Calculated properties

interstitial H near the interface of orthorhombic HfO2(100) on amorphous SiO2, 1.5 Å into the amorphous SiO2 from interface 2, bonded to 1 O at charge +1, bonded to 1 Hf + 1 Si at charge -1
functional: HISS
remark: one site in one model; the H stays a proton, with its electrons on the stack's own atoms; its depth differs with its charge; the same calculation in HSE06 missed its lab check
U_eff (q = 0): -3.65 eV

tetragonal P42/nmc Hf$_{0.5}$Zr$_{0.5}$O$_{2}$ with Sr substituting 3.12% of the cation sites and charge-compensating vacancies on 1.56% of the O sites, polar-phase (111) in-plane lattice, ε$_{∥}$ = -2%, this phase in its lowest-energy epitaxial orientation, single quasirandom Zr$_{16}$Hf$_{15}$SrO$_{63}$ supercell
functional: HSE06 on r2SCAN+rVV10 geometries
remark: not checked against measurements; the tetragonal cell is distorted, and is tetragonal only on average
highest occupied state relative to that of the polar Pca2_1 film (anion alignment): 0.03 eV
conduction band edge relative to that of the polar Pca21 film, with levels aligned at the anions: 0.29 eV

monoclinic hafnium dioxide in P2$_{1}$/c, defect pair of a substitutional Ca impurity at the Hf site and H at an interstitial site (Ca$_{\mathrm{Hf}}$–H$_{\mathrm{i}}$), spin-polarized, total moment 1 μB at charge state 0 and 0 μB at charge state -1
functional: DD-r2SCAN
remark: one charge is never the lowest (negative U); the host also self-traps holes; such values missed their lab check
optical ionization energy (vertical) for hole detrapping from charge 0: 2.70 eV

baddeleyite (zirconium oxide), substitutional Cl impurity at the O site (Cl$_{\mathrm{O}}$), charge 0, at a 3-fold site of O, C1 symmetry, atom: the defect's Cl, with 3 Zr and 9 O as neighbours
functional: RPBE at r2SCAN's lattice
Einstein frequency along the stiffest axis (all other atoms fixed): 423 cm^-1

gas-phase dissociative ionization e⁻ + Y(allyl)3 → Y(allyl)2 + allyl⁺ + 2 e⁻
functional: B2GP-PLYP-D3(BJ)//ωB97X-D3(BJ)
remark: not checked against measurements
thermodynamic threshold (T = 0 K): 11.23 eV

reaction of Ta(CH$_{3}$O)$_{5}$ with HCl to form Ta(CH$_{3}$O)$_{4}$Cl and CH$_{3}$OH in the gas phase
functional: PBE0-D3(BJ)//ωB97X-D3(BJ)
remark: the same calculation in ωB97M-V missed its lab check on activation energies
singlet TS enthalpy relative to isolated reactants (T = 298 K): -35.3 kJ/mol

Mo(110)-(2×1)-O (θ = 1/2, 3-fold hollow sites), C atom (in C3H3N2; bonded to H, C and N; one of 2 alike) of reacted imidazole (split into C3H3N2 (on Mo) and H (on Mo)), adsorption density 0.89 nm⁻²
functional: r2SCAN ΔSCF on r2SCAN+rVV10 geometries
remark: not checked against measurements; other products may be lower
core-level C 1s binding-energy shift (relative to C bonded to H, C and N in gaseous imidazole, a mean over 2 such atoms, after adding the adsorbate-free surface's work function): -0.81 eV
initial-state part of the C 1s shift (relative to C bonded to H, C and N in gaseous imidazole, a mean over 2 such atoms, after adding the adsorbate-free surface's work function): 1.66 eV
final-state (screening) part of the C 1s shift (relative to C bonded to H, C and N in gaseous imidazole, a mean over 2 such atoms, after adding the adsorbate-free surface's work function): -2.47 eV

monoclinic gallia, substitutional Re impurity at the Ga site (Re$_{\mathrm{Ga}}$), on Ga bonded to 6 O at 2.00 Å on average, magnetization 1 μB per cell at charge +3 and 2 μB per cell at charge +2
functional: HISS
remark: this method missed its lab check
(3+/2+) charge transition level above the VBM: 1.42 eV
(3+/2+) charge transition level below the CBM: 3.97 eV

gaseous BCl2Br, name: bromodichloroborane
functional: binary-encounter-Bethe (BEB) theory on G0W0 levels//ωB97X-D3(BJ)
remark: not checked against measurements
position of the maximum in the electron ionisation cross-section: 67 eV

gaseous BCl2(SMe), name: dichloro(methanethiolato)borane
functional: G0W0@ωB97X-D3(BJ)//ωB97X-D3(BJ)
E$_{B}$ of occupied level 1 (numbered from the HOMO, degenerate levels grouped): 10.1 eV
E$_{B}$ of occupied level 2 (numbered from the HOMO, degenerate levels grouped): 11.6 eV
E$_{B}$ of occupied level 3 (numbered from the HOMO, degenerate levels grouped): 12.1 eV
E$_{B}$ of occupied level 4 (numbered from the HOMO, degenerate levels grouped): 12.6 eV
E$_{B}$ of occupied level 5 (numbered from the HOMO, degenerate levels grouped): 13.5 eV
E$_{B}$ of occupied level 6 (numbered from the HOMO, degenerate levels grouped): 14.0 eV

bare θ-TaN(0001), ending in Ta, surface Ta atom (bonded to 3 N, and to 2 F of the adsorbate; 0.1 Å above the adsorbate-free surface's top heavy atom) beside reacted MoF6 (split into F4Mo (on Ta) and 2 × F (on Ta)), coverage 1.12 per nm²
functional: RPBE ΔSCF on r2SCAN+rVV10 geometries
remark: its lab check passed, but had no case like this; the surface is metastable, as it has a lower form; other products may be lower
tantalum 4f7/2 core-electron binding energy shift (ΔCEBE) from the same level in the substrate: -0.16 eV

zinc monoxide, defect pair of a substitutional Li impurity at the Zn site and a substitutional N impurity at the O site (Li$_{\mathrm{Zn}}$–N$_{\mathrm{O}}$), charge -1, spin 1/2, about C3v symmetry, nucleus: N with 3 Zn at 1.92 to 1.93 Å and 1 Li at 2.32 Å, part of the defect and with the most spin
functional: r2SCAN on HSE06 geometries
remark: in a test radical the isotropic part was over 25% off the all-electron value
isotropic ¹⁴N hfcc: 55.8 MHz
dipolar hyperfine coupling T of ¹⁴N (A∥ = A$_{iso}$ + 2T): 37.2 MHz

RuCp2 adsorbed on bare α-Al2O3(1-102), not dissociated, surface concentration 0.82E14 cm-2
functional: r2SCAN+rVV10
remark: not checked against measurements
energy of adsorption, negative when adsorption is favorable: -0.80 eV

CO$_{2}$ adsorbed on low-cristobalite SiO$_{2}$(101) with a surface F density of 4.9 nm⁻², not dissociated, surface concentration 0.61E14 cm-2
functional: r2SCAN+rVV10
shortest adsorbate-surface C(ads)···O(surf) contact (non-bonded): 3.01 Å
largest C-O bond length change, adsorbed minus free molecule: 0.003 Å

bare Si(100), with buckled dimers (p(2×2)), N atom (in C6H18N3Ti; bonded to 2 C and Ti, and to Si of the surface) of the adsorbed product of the step Ti(NMe2)4 → Ti(NMe2)3* + NMe2*, coverage 0.85 per nm²
functional: r2SCAN ΔSCF on r2SCAN+rVV10 geometries
remark: its lab check passed, but had no case like this; the product may have lower forms
N 1s core-level binding energy (CLBE, from the surface's pre-adsorption vacuum level, aligned to one measured peak): 404.62 eV

SiO$_{2}$/4H-SiC(11$\bar{2}$0) stack, Si atom (bonded to 2 O at 1.60 to 1.90 Å, 1 C at 1.90 Å and 1 Si at 2.44 Å; 1.6 Å from the defect's centre; 0.6 Å into the amorphous SiO2 from the interface) at an O vacancy with added H (charge +1; 0.7 Å into the amorphous SiO2 from the interface) in a stack
functional: PBEsol ΔSCF on HSE06 geometries
remark: atoms' shifts narrowly missed their lab check; one small model of the interface; the passivant doesn't stay bonded at the defect; the frozen core made Si's shifts 12% too large in test molecules; includes this model's interface dipole
Si 2p binding energy minus its average over interior sites of the 4H-SiC without the defect: 1.95 eV
Si 2p initial-state shift with respect to the average binding energy in the interior of the 4H-SiC without the defect: 1.76 eV
final-state term of ΔBE(Si 2p) vs. avg. BE inside defect-free 4H-SiC: 0.19 eV

CH$_{3}$CH(CH$_{3}$)OH(ad) → CH$_{3}$C(CH$_{3}$)OH(ad) + H(ad) on Cp/Ir(111) (Cp precoverage 1.9 × 10¹⁴ cm⁻²), periodic surface cell of 1.61 square nanometres
functional: RPBE//rev-vdW-DF2
remark: the layer has a lower arrangement that the search missed; any barrier to entering the layer is left out
E$_{TS}$ relative to the gas-phase reactant: 1.38 eV

formation of [Pt(NH$_{3}$)(OH)$_{4}$(H$_{2}$O)] and H$_{2}$O from [Pt(OH)$_{4}$(H$_{2}$O)$_{2}$] and NH$_{3}$ in aqueous solution
functional: ωB97M-V/SMD//B3LYP-D4 with 12 explicit outer waters plus a DLPNO-CCSD(T) correction found without them
remark: not checked against measurements, and ωB97M-V/SMD's mean absolute error on binding constants is 2.5 log units
log_10 K (25 °C): 13.6

bare InP(110), F atom (bonded to In of the surface) of the adsorbed product of the step WF6 → WF5* + F*, coverage 0.68 per nm²
functional: HSE06 ΔSCF on r2SCAN+rVV10 geometries
remark: its lab check passed, but had no case like this; the product may have lower forms
F 1s core-level binding energy (CLBE, from the surface's pre-adsorption vacuum level, aligned to one measured peak): 687.32 eV

Ta substituting for W in amorphous W$_{50}$Si$_{20}$N$_{30}$, unweighted average over sites
functional: PBEsol on r2SCAN geometries
remark: not checked against measurements; a learned potential made the glass; some hops don't start from their lowest state; sites were chosen for an easy hop of the host's atom
defect-pair binding energy with a neighbouring V_W (positive: attractive, negative: repulsive): 0.07 eV
energy barrier for hopping into an adjacent W vacancy: 1.08 eV
E$_{a}$(vacancy hop) − E$_{a}$(W self-hop), from barrier difference minus vacancy binding: -0.26 eV

non-crystalline In-Ga oxide of metal composition In:Ga = 3:1, O atom (bonded to 4 In; 3.51 Å from the defect) at interstitial H (charge +1; as a hydroxyl; nearest metals In at 2.5 Å, In at 2.7 Å, In at 2.9 Å, In at 3.0 Å and In at 3.1 Å)
functional: DFT-r2SCAN
remark: not checked against measurements; a learned potential made the glass; without the cell's charged background, about 0.2 eV higher per unit of positive charge; with the core hole its sign may differ
initial-state O 1s core-level shift (CLS) from the mean O binding energy in the defect-free film: 0.27 eV
initial-state chemical shift of the O 1s XPS binding energy from the same atom's defect-free value: 0.44 eV

amorphous Si3N4 with 4.3 F and 4.3 NH per nm², etch step (*N)3SiF + CF4(g) → (*N)2SiF2 + *N(CF3) (CF4 breaking the Si-N back bond), at the Si that starts bonded to F at 1.58, N at 1.73, N at 1.77 and N at 1.80 Å, whose 1.73 Å bond breaks, 1.16 nm² cell
functional: transition-state theory on rev-vdW-DF2//r2SCAN+rVV10
remark: r2SCAN+rVV10 missed its lab check on barriers; a lower path may exist; a structure isn't fully relaxed; its edge-sharing tetrahedra may be unusually reactive; one patch of a glass that a learned potential made; one site of one small amorphous model; the surface is metastable, as it has a lower form
common logarithm of the rate in s⁻¹ per empty site for crossing the barrier from the gas at 1 Torr and 25 °C: -52.2
common logarithm of the rate in s⁻¹ per empty site for crossing the barrier from the gas at 1 Torr and 250 °C: -28.8
common logarithm of the rate in s⁻¹ per empty site for crossing the barrier from the gas at 1 Torr and 600 °C: -16.1
log10 of the forward rate constant (s⁻¹) at 25 °C, starting from the adsorbed reactant: -45.7
log10 of the forward rate constant (s⁻¹) at 250 °C, starting from the adsorbed reactant: -21.0
log10 of the forward rate constant (s⁻¹) at 600 °C, starting from the adsorbed reactant: -7.8

cyclo[CH(SiI$_{2}$)CHCHCHCH]* → cyclo[CH(SiI)CHCHCHCH]* + I* on the Mo/Si-terminated tetragonal MoSi$_{2}$(110) surface
functional: r2SCAN+rVV10//rev-vdW-DF2
remark: the same calculation in rev-vdW-DF2 missed its lab check; the saddle has no imaginary mode on a rigid slab
E$_{TS}$ − E$_{IS}$, with the adsorbed reactant as initial state: 0.54 eV

titanium trialuminide in I4/mmm, free-standing 2.97 nm thick (112) film, D0₂₂ (tI8) phase, 13-atomic-layer film, temperature 300 K, current flowing along [1$\bar{1}$0]
functional: DFT-r2SCAN
remark: not checked against measurements; magnetic here, unlike the bulk, perhaps spuriously; functionals differ widely on its moments
width-normalised ballistic conductance for a chemical potential shift of -0.2 eV: 12.9 G₀/nm
width-normalised ballistic conductance for a chemical potential shift of -0.1 eV: 12.7 G₀/nm
width-normalised ballistic conductance for a chemical potential shift of +0.1 eV: 11.1 G₀/nm
width-normalised ballistic conductance for a chemical potential shift of +0.2 eV: 10.7 G₀/nm